Task: estimate the PET-OMat-S (machine-learned potential) result for RuCo₄NiTi₂ [R-3m] (remark: without LO-TO splitting).
Answer: highest phonon wavenumber at q = 0 (without LO–TO splitting) 238 1/cm

Task: estimate the HSE06 result for chalcopyrite ZnSiP2 [I-42d] (-1.6% biaxial strain in the (001) plane).
Answer: relative change in the (001) interplanar spacing 1.473 %

Task: estimate the optPBE-vdW result for In7N2PAs4 [Imm2] (at 3 GPa).
Answer: volume 23.9 A^3/atom

Q: What does rVV10 give for C₂Cl₄N₃Sb [Cmcm] (remark: doubtful)?
A: The harmonic mean of the directional hole effective masses is 2.279 m_0.